First-principles data

Q: What does PET-OMAD-S (machine-learned potential) give for Sn3Sb2Te6 (space group C2/m) (+1.5% biaxial strain in the (010) plane)?
A: The average volume per atom is 32.5 Å3/atom.

Task: estimate the PET-OMat-S (machine-learned potential) result for Ta3NbCo8 (space group R3m) (+1.5% biaxial strain in the (0001) plane).
Answer: strain energy per atom 7.146 meV atom⁻¹ and mean in-plane stress σ$_{∥}$ (positive = tensile) 5.920 GPa

Task: estimate the PBE+D3(BJ) result for double perovskite InAgCs$_{2}$F$_{6}$.
Answer: m$_{e}$* 0.42 m_0

Task: estimate the MACE-MPA-0 (machine-learned potential) result for InGaAl2Sb4 (space group Pm) (remark: without LO-TO splitting).
Answer: highest optical phonon frequency at Γ 288 cm^-1

Q: What does DFT-PBE give for Cu$_{3}$Au$_{3}$Li$_{4}$Ge$_{2}$ (space group Cm, no. 8) (biaxially strained by +3.6% in the (010) plane)?
A: The density of electronic states g(E) within roughly 0.4 eV on either side of the Fermi level is 0.313 states/eV per atom and the mean in-plane stress σ$_{∥}$ (positive = tensile) is 3.782 GPa.

Q: What does DFT (r2SCAN) give for HfTiSe4 (space group Cmmm) (+3% uniaxial strain along [100])?
A: The density of electronic states g(E) within roughly 0.2 eV on either side of the Fermi level is 0.068 states/eV per atom, the strain energy per atom is 9.099 meV atom⁻¹ and the uniaxial normal stress (compression negative) is 3.966 GPa.

Task: estimate the GW (G₀W₀@PBE) result for WSeTe (space group P63mc) (-2.25% biaxial strain in the (0001) plane).
Answer: calculated band-gap energy 1.05 eV

Q: What does PET-MAD-S 1.6 (machine-learned potential) give for PbGe (space group F$\bar{4}$3m, no. 216)?
A: The average volume per atom is 32.3 Å3/atom.